{"compound": "CuB0.625Ga0.375Se2", "space_group": "I-42d", "system": "random substitutional alloy", "method": "DFT-r2SCAN", "mixing energy [meV/atom]": 26.0, "interaction parameter [eV per shared site]": 0.444, "density [g/cm³]": 5.66, "volume above Vegard's law [%]": 0.0}
{"compound": "RuCoSrO6", "space_group": "P312", "system": "(11-22) slab, terminated by a half-occupied layer of O, with O, a half-occupied layer of O and SrCoRu beneath, from the bulk band edges", "method": "r²SCAN+U", "ionization energy [eV]": 6.32}
{"compound": "C4H4BrCsN2O3", "space_group": "P21/c", "system": "(001) slab, H-terminated, with O beneath", "method": "r²SCAN+rVV10", "filled surface states above valence top [eV]": 0.18, "tensile surface stress averaged over directions [N/m]": 0.1}
{"compound": "MoAl12", "space_group": "Im-3", "system": "(211) surface, ending in half a plane of Al over Al", "method": "DFT-r2SCAN", "surface energy [J/m²]": 1.29}
{"compound": "Al8Fe4Hf", "space_group": "I4/mmm", "system": "(110) slab, terminated by a half-occupied layer of Fe, with 2 Al beneath", "method": "DFT-r2SCAN", "surface energy [J/m²]": 2.11}
{"compound": "Al3CuP2Se2", "space_group": "P-4m2", "system": "P-on-Se antisite defect (P_{Se}), growth conditions most conducive to defect formation", "method": "r²SCAN with HSE06 band edges", "formation energy with Fermi level in mid gap [eV]": 0.57}
{"compound": "NiOHF", "space_group": "R3m", "method": "r²SCAN+U+rVV10", "nearest neighbours (O–H) [Å]": 0.97, "nearest neighbours (H–F) [Å]": 1.71, "nearest neighbours (Ni–O) [Å]": 1.99}
{"compound": "CaMg3C4O12", "space_group": "R32", "system": "Mg interstitial (Mg_{i})", "method": "DFT-HSE06", "remark": "further charges may be stable", "transition level above valence band (+2/+1) [eV]": 4.56, "transition level below conduction band (+2/+1) [eV]": 2.47, "transition level above valence band (+1/0) [eV]": 4.80, "transition level below conduction band (+1/0) [eV]": 2.23}